Computed values

compound; space group; case; theory; result
Hf2Ru6B; Fm-3m, cubic; Ga atom occupying a B lattice site (Ga(B)), 1-in-4 replacement; r2SCAN+D3(BJ)-ATM; energy of substitution 3.12 eV
CaSn2; R-3m; -; SevenNet-0 (machine-learned potential); formation energy from the elements -0.46 eV atom⁻¹